crystal	symmetry	system	method	substitutional energy [eV]
TiNb2Ru4Al	R-3m	Hg atom occupying an Al lattice site, sublattice concentration 1/4	DFT (r2SCAN)	2.52